{"formula": "bare RuAl(110)", "case": "surface Ru atom (bonded to 6 Al and 4 Ru, and to O of the adsorbate; level with the adsorbate-free surface's top heavy atom) beside reacted NO (split into N (on Al and Ru) and O (on Al and Ru)), coverage 1.00 per nm²", "xc": "r2SCAN ΔSCF on r2SCAN+rVV10 geometries", "remark": "its lab check passed, but had no case like this; other products may be lower", "ΔBE(Ru 3d5/2) vs. the substrate peak [eV]": 0.02, "ΔBE_initial(Ru 3d5/2) vs. substrate peak [eV]": 0.14, "core-hole screening contribution to the Ru 3d5/2 BE shift relative to the substrate signal [eV]": -0.12}